| Formula | Space group | Functional | Result | experiment |
|---|---|---|---|---|
| Cu<sub>2</sub>ZnBr<sub>4</sub> | P-42m, tetragonal | r2SCAN | density ρ 4.82 g/cm3; formation energy with respect to competing phases -2 meV per atom; cohesive energy per atom 2.72 eV per atom | - |
| Li3Al2 | R-3m | r2SCAN | density ρ 1.53 g/cm3; formation energy with respect to competing phases -8 meV per atom; cohesive energy per atom 2.58 eV per atom; N(E<sub>F</sub>) 0.19 per eV per atom | - |
| ThRuBi | F-43m | PBE | density ρ 11.41 g/cm3; formation energy with respect to competing phases 74 meV per atom; cohesive energy per atom 5.58 eV per atom; N(E<sub>F</sub>) 2.17 per eV per atom | - |
| AgBiSeS | Pmn2<sub>1</sub>, orthorhombic | r²SCAN+D4 | density ρ 7.48 g/cm3 | - |
| ordered MnSe<sub>0.5</sub>S<sub>0.5</sub> | R-3m, rhombohedral | r²SCAN+rVV10 | density ρ 5.02 g/cm3; formation energy with respect to competing phases 28 meV per atom; cohesive energy per atom 4.16 eV per atom | - |
| (HF)4(NF3) | P1 | optB86b-vdW | density ρ 1.76 g/cm3; formation energy with respect to competing phases 10 meV per atom | - |
| Na<sub>2</sub>CN | R3m, rhombohedral | r²SCAN+rVV10 | density ρ 1.39 g/cm3; formation energy with respect to competing phases 251 meV per atom; cohesive energy per atom 3.82 eV per atom; N(E<sub>F</sub>) 0.19 per eV per atom | - |
| CsBiO<sub>2</sub> | C2/c, monoclinic | r²SCAN+rVV10 | density ρ 6.63 g/cm3; formation energy with respect to competing phases -28 meV per atom; cohesive energy per atom 3.76 eV per atom | - |
| Hf<sub>2</sub>N<sub>2</sub>Te | P-3m1, trigonal | r2SCAN | density ρ 10.41 g/cm3; cohesive energy per atom 6.54 eV per atom; N(E<sub>F</sub>) 0.10 per eV per atom | - |
| calcium fluosilicate | R3m, rhombohedral | r2SCAN | density ρ 2.13 g/cm3; cohesive energy per atom 5.17 eV per atom | CaSiF6 (tetragonal): density = 2.662 g/cm³ |
| ordered PdGa<sub>0.5</sub>Al<sub>0.5</sub> | Fm-3m, cubic | r2SCAN | density ρ 8.98 g/cm3; formation energy with respect to competing phases 71 meV per atom; cohesive energy per atom 4.38 eV per atom; N(E<sub>F</sub>) 0.31 per eV per atom | - |
| CsThAu<sub>4</sub> | P6/mmm, hexagonal | r2SCAN | density ρ 10.94 g/cm3; formation energy with respect to competing phases 15 meV per atom; cohesive energy per atom 3.96 eV per atom; N(E<sub>F</sub>) 0.58 per eV per atom | - |
| Sc<sub>2</sub>TiPt<sub>3</sub> | Immm, orthorhombic | r2SCAN | density ρ 11.39 g/cm3; formation energy with respect to competing phases -11 meV per atom; cohesive energy per atom 6.18 eV per atom; N(E<sub>F</sub>) 0.51 per eV per atom | - |
| Rb<sub>3</sub>MoN<sub>3</sub> | Cmcm, orthorhombic | r2SCAN | density ρ 3.60 g/cm3; cohesive energy per atom 3.22 eV per atom | - |
| ordered Cs<sub>0.5</sub>Rb<sub>0.5</sub>CuSe | P2<sub>1</sub>/m, monoclinic | r²SCAN+rVV10 | density ρ 4.16 g/cm3; formation energy with respect to competing phases 1 meV per atom; cohesive energy per atom 3.36 eV per atom | - |
| Ba<sub>3</sub>Si<sub>4</sub> | Immm, orthorhombic | r²SCAN+rVV10 | density ρ 4.42 g/cm3; formation energy with respect to competing phases 7 meV per atom; cohesive energy per atom 4.23 eV per atom; N(E<sub>F</sub>) 0.55 per eV per atom | - |
| sodium hydroselenide | P6<sub>3</sub>mc, hexagonal | r2SCAN | density ρ 1.91 g/cm3; formation energy with respect to competing phases 90 meV per atom; cohesive energy per atom 2.60 eV per atom | - |
| LuGe2 | Cmcm | r²SCAN+rVV10 | density ρ 9.03 g/cm3; formation energy with respect to competing phases -3 meV per atom; cohesive energy per atom 4.86 eV per atom; N(E<sub>F</sub>) 0.35 per eV per atom | - |
| Cd(NO3)Br | Pna21 | r²SCAN+rVV10 | density ρ 4.25 g/cm3; cohesive energy per atom 3.39 eV per atom | - |
| YRuSiH | P4/nmm, tetragonal | r2SCAN | density ρ 6.09 g/cm3; formation energy with respect to competing phases 59 meV per atom; cohesive energy per atom 5.20 eV per atom; N(E<sub>F</sub>) 0.40 per eV per atom | - |
| As2S3 | P21 | r²SCAN+rVV10 | density ρ 3.27 g/cm3; cohesive energy per atom 3.23 eV per atom | As2S3 (phase not stated): density = 3.43 g/cm³ (printed as specific gravity), cohesive energy = 3.32 eV per atom (heats of formation) |
| lithium bisulfide | Ama2, orthorhombic | r²SCAN+rVV10 | density ρ 1.44 g/cm3; formation energy with respect to competing phases -27 meV per atom; cohesive energy per atom 3.21 eV per atom | LiSH (P42/mmc): density = 1.38 g/cm³ |
| orthorhombic silicon diphosphide | Pnma, orthorhombic | r²SCAN+rVV10 | density ρ 2.42 g/cm3; formation energy with respect to competing phases 18 meV per atom; cohesive energy per atom 4.12 eV per atom | - |
| Ba<sub>2</sub>PbO<sub>3</sub> | Cm, monoclinic | r²SCAN+rVV10 | density ρ 7.30 g/cm3; cohesive energy per atom 5.00 eV per atom | - |
| WMo2Te2O15 | P1 | HSE06 | density ρ 5.77 g/cm3 | - |
| SrGe<sub>3</sub> | P6<sub>3</sub>/mmc, hexagonal | r2SCAN | density ρ 5.36 g/cm3; formation energy with respect to competing phases 132 meV per atom; cohesive energy per atom 3.66 eV per atom; N(E<sub>F</sub>) 0.34 per eV per atom | - |
| Ca<sub>2</sub>Pt<sub>2</sub>Ga | C2/c, monoclinic | r2SCAN | density ρ 8.50 g/cm3; formation energy with respect to competing phases -59 meV per atom; cohesive energy per atom 4.73 eV per atom; N(E<sub>F</sub>) 0.30 per eV per atom | - |
| Na5TiNb3O12 | P3 | r2SCAN | density ρ 4.15 g/cm3; formation energy with respect to competing phases 53 meV per atom; cohesive energy per atom 5.69 eV per atom | - |
| Cd<sub>6</sub>Ti<sub>6</sub>O<sub>17</sub>(TeO<sub>3</sub>) | P1, triclinic | r2SCAN | density ρ 5.93 g/cm3; formation energy with respect to competing phases 73 meV per atom; cohesive energy per atom 5.18 eV per atom | - |
| calcium metavanadate | C2/m, monoclinic | r²SCAN+rVV10 | density ρ 3.26 g/cm3; cohesive energy per atom 6.08 eV per atom | - |
| anatase-type zirconium(IV) oxide | - | r²SCAN+rVV10 | density ρ 4.78 g/cm3; formation energy with respect to competing phases 76 meV per atom; cohesive energy per atom 7.62 eV per atom | ZrO2 (P21/c): cohesive energy = 7.59 eV per atom (atomization enthalpy at 298 K, from measured heats, thermochemical cycle); ZrO2 (baddeleyite, P21/c): density = 5.7 g/cm³ (specific gravity) |
| RbNbMoO<sub>6</sub> | Cc, monoclinic | r2SCAN | density ρ 4.30 g/cm3; formation energy with respect to competing phases -7 meV per atom; cohesive energy per atom 5.82 eV per atom | - |